Calculated properties

NbTa2N3 (space group Cm, #8) was studied in GGA-PBEsol, where its a equals 7.657 angstrom, its cell parameter along the b axis equals 2.929 angstrom, its cell parameter along the c axis equals 5.827 angstrom, its ρ_calc equals 12.91 g cm⁻³, its average nearest-neighbor distance equals 2.212 angstrom and its conventional unit-cell parameter β equals 102.0 deg.

Within GGA-PBE, a 2D sheet of SnGeBi4Te8 is found to have an a of 4.387 angstrom, a cell parameter along the b axis of 7.607 angstrom, an average nearest-neighbor distance of 3.048 angstrom and a thickness between the outermost atoms of 11.51 angstrom.